DD-PBE0 on HSE06 geometries predicts that C on N's site next to a vacancy of N in BN (F-43m) (charge +1, spin 1/2, about Cs symmetry, nucleus: B with 4 N at 1.55 to 1.60 Å, 2.41 Å from the atom with the most spin, mean of 2 alike) has an isotropic ¹¹B hyperfine coupling a of 5.41 MHz, an axial ¹¹B hyperfine coupling b (A∥ = a + 2b) of 0.85 MHz, a quadrupole coupling eQVzz/h of ¹¹B of 0.63 MHz and a net spin on the atom (in its Voronoi cell) of 0.007 electrons.